Computed values

Within r2SCAN meta-GGA, ordered Hf1.5Zr0.5Al (Fmm2, no. 42) is found to have a mean Bader atomic volume of hafnium of 20.3 Å^3, a mean Bader atomic volume of zirconium of 18.2 Å^3 and a mean Bader atomic volume of aluminum of 21.8 Å^3.
Na2TlLaCl6 (R3) was studied in r2SCAN+rVV10, where its mean Bader atomic volume of sodium equals 9.1 Å^3, its mean Bader atomic volume of thallium equals 33.0 Å^3, its mean Bader atomic volume of lanthanum equals 21.6 Å^3 and its mean Bader atomic volume of chlorine equals 35.1 Å^3.
Within r2SCAN+rVV10, C9H4MnN2O4 (P21/c, no. 14) is found to have a mean Bader atomic volume of manganese of 11.8 Å^3, a mean Bader atomic volume of carbon of 8.5 Å^3, a mean Bader atomic volume of oxygen of 15.6 Å^3, a mean Bader atomic volume of nitrogen of 14.6 Å^3 and a mean Bader atomic volume of hydrogen of 4.5 Å^3.
Within r2SCAN+rVV10, Li3Cr2PaTe6 (C2/m) is found to have a mean Bader atomic volume of lithium of 4.1 Å^3, a mean Bader atomic volume of chromium of 13.5 Å^3, a mean Bader atomic volume of protactinium of 22.0 Å^3 and a mean Bader atomic volume of tellurium of 40.5 Å^3.
Within r2SCAN meta-GGA, Pt2Cu3Ga (Pmm2, no. 25) is found to have a mean Bader atomic volume of platinum of 18.1 Å^3, a mean Bader atomic volume of copper of 10.9 Å^3 and a mean Bader atomic volume of gallium of 11.0 Å^3.
Within r2SCAN+rVV10, anti-K2NiF4-type Ba4As2O is found to have a mean Bader atomic volume of barium of 28.6 Å^3, a mean Bader atomic volume of arsenic of 48.5 Å^3 and a mean Bader atomic volume of oxygen of 15.7 Å^3.
EuB4O7 (Pmn21, no. 31) was studied in r2SCAN meta-GGA, where its mean Bader atomic volume of europium equals 17.0 Å^3, its mean Bader atomic volume of boron equals 1.2 Å^3 and its mean Bader atomic volume of oxygen equals 11.3 Å^3.
Pu3SeI7 (P3m1) was studied in r2SCAN+rVV10, where its mean Bader atomic volume of plutonium equals 22.6 Å^3, its mean Bader atomic volume of selenium equals 40.5 Å^3 and its mean Bader atomic volume of iodine equals 50.1 Å^3.